Calculated properties

r2SCAN gives FeNi<sub>2</sub>Pt<sub>2</sub>Th (Cm, #8) a magnetic moment of 0.66 μB/atom.